Calculated properties

| Formula | Symmetry | Theory | Result |
|---|---|---|---|
| PbBi2CdO6 | R3, rhombohedral | r²SCAN | rms thermal displacement of O atoms parallel to c at 298 K 0.106 Å; u_rms of O perpendicular to c at 298 K 0.106 Å |
| BaAg2SnSe3S | P1 | r²SCAN+rVV10 | r.m.s. amplitude of vibration of silver parallel to the a axis at 298 K 0.171 Å; RMS atomic displacement (Ag, b axis, 298 K) 0.173 Å; rms thermal displacement of Ag atoms parallel to c at 298 K 0.185 Å; r.m.s. amplitude of vibration of barium parallel to the a axis at 298 K 0.128 Å; RMS atomic displacement (Ba, b axis, 298 K) 0.121 Å; rms thermal displacement of Ba atoms parallel to c at 298 K 0.119 Å |
| sanmartinite (ZnWO4) | - | r²SCAN | rms thermal displacement of Zn atoms parallel to c at 298 K 0.075 Å; RMS atomic displacement (W, b axis, 298 K) 0.059 Å; rms thermal displacement of W atoms parallel to c at 298 K 0.054 Å |
| BaAu2GeS4 | C2221 | r²SCAN | r.m.s. amplitude of vibration of barium parallel to the a axis at 298 K 0.160 Å; RMS atomic displacement (Ba, b axis, 298 K) 0.130 Å; rms thermal displacement of Ba atoms parallel to c at 298 K 0.140 Å; r.m.s. amplitude of vibration of gold parallel to the a axis at 298 K 0.111 Å; RMS atomic displacement (Au, b axis, 298 K) 0.135 Å; rms thermal displacement of Au atoms parallel to c at 298 K 0.140 Å |
| ordered ZnTe0.2Se0.8 | R3m, rhombohedral | r²SCAN | rms thermal displacement of Zn atoms parallel to c at 298 K 0.116 Å; u_rms of Zn perpendicular to c at 298 K 0.116 Å; rms thermal displacement of Te atoms parallel to c at 298 K 0.103 Å; u_rms of Te perpendicular to c at 298 K 0.108 Å; rms thermal displacement of Se atoms parallel to c at 298 K 0.099 Å; u_rms of Se perpendicular to c at 298 K 0.099 Å |
| AgFe(SeO4)2 | C2/m, monoclinic | r²SCAN+U | r.m.s. amplitude of vibration of selenium parallel to the a axis at 298 K 0.092 Å |
| Cu2HgSiTeS3 | Cm, monoclinic | r²SCAN | RMS atomic displacement (Si, b axis, 298 K) 0.092 Å; RMS atomic displacement (Te, b axis, 298 K) 0.106 Å |
| NH4F·NH3 | Pca21 | r²SCAN+rVV10 | r.m.s. amplitude of vibration of nitrogen parallel to the a axis at 298 K 0.189 Å; RMS atomic displacement (N, b axis, 298 K) 0.187 Å; rms thermal displacement of N atoms parallel to c at 298 K 0.190 Å; r.m.s. amplitude of vibration of hydrogen parallel to the a axis at 298 K 0.225 Å; RMS atomic displacement (H, b axis, 298 K) 0.226 Å; rms thermal displacement of H atoms parallel to c at 298 K 0.224 Å |